Simulation summary

formula & case & functional & remark & result \\
\hline
gas-phase dissociative ionization e⁻ + Si(vinyl) → Si + C2H3⁺ + 2 e⁻ & - & ωB97M-V//ωB97X-D3(BJ) & not checked against measurements & thermochemical reaction threshold ΔE(0 K) 11.97 eV \\
aqueous conversion of [Co(C2H3O3)(H2O)4]⁺ (octahedral, quartet, ligand bound by 1 alcohol OH and 1 carboxyl O, protonated at coordinated alcohol O) to [Co(C2H3O3)(H2O)5]⁺ (octahedral, quartet, ligand bound by 1 carboxyl O, protonated at alcohol O) & balanced by liquid water; ligand, in any protonation state: glycolate & PBE0-D3(BJ)/SMD//B3LYP-D4 with no outer waters & not checked against measurements & standard Gibbs energy difference (products − reactants) at 25 °C 0.0 kJ/mol \\
the reaction SiH2I* → SiH2* + I* on Ni-terminated δ-Ni2Si(100) (axes b < a < c) & - & r²SCAN+rVV10//rev-vdW-DF2 & not checked against measurements; a pose with a barely broken bond is lower & reaction energy for separately adsorbed reactants and products -0.22 eV \\
reaction Ru(tmm)(CO)2* → Ru(CO)2* + tmm* on Al-terminated RuAl(100) & tmm: trimethylenemethane & rev-vdW-DF2 & this method missed its lab check; a bond is so stretched that an adsorbate may be little more than its pieces & forward activation barrier from the adsorbed reactant 0.33 eV \\
gaseous TeF6⁻ & doublet, anion of: tellurium hexafluoride & ωB97X-D3(BJ) & - & Te–F distance (center to ligand) 1.956 angstrom; narrowest F–Te–F angle 90 deg; largest fluorine–tellurium–fluorine bond angle 180 deg \\
fluorinated bixbyite In2O3(111), with 3.4 F per nm² & reaction InCl2* + F* → In vacancy + InFCl2(g) at a top In atom (originally bonded to 3 O and 3 F), 1.78 nm² cell & ωB97M-V//r²SCAN+rVV10 & not checked against measurements; a state may be metastable & energy required for desorption of the etch product 6.16 eV \\
amorphous Si$_3$N$_4$, surface groups: 4.3 NH$_2$/nm² + 4.3 NH/nm² & reaction Ru(tmm)(CO)3 → Ru(tmm)(CO)2* + CO (Ru(tmm)(CO)3 = tricarbonyl(trimethylenemethane)ruthenium) at a full inhibitor layer of acetic acid (bound by AcOH + NH2* → C2H3O2* + NH3; 4.3 per nm²), less one molecule per cell,, lateral cell area 1.16 nm², under 10 Pa of gas & transition-state theory on ωB97M-V//r²SCAN+rVV10 & not checked against measurements; its edge-sharing tetrahedra may be unusually reactive; one patch of a glass that a learned potential made; the slab has a lower form; with estimated vibrations & base-10 logarithm of the per-site net rate in s⁻¹ at 150 °C, assuming no competing reactions -10.8; base-10 logarithm of the per-site net rate in s⁻¹ at 250 °C, assuming no competing reactions -8.8; base-10 logarithm of the per-site net rate in s⁻¹ at 350 °C, assuming no competing reactions -7.4 \\
layered hexagonal GaN doped with 16.7 cat% Gd, held flat & wz (0001) in-plane lattice, ε$_∥$ = 0%, 1 SQS, Ga$_{40}$Gd$_8$N$_{48}$ & r²SCAN+rVV10 & - & volume per cation site 24.41 Å^3; axial ratio 1.583; average biaxial film stress σ$_f$ (compressive negative) -14.1 GPa \\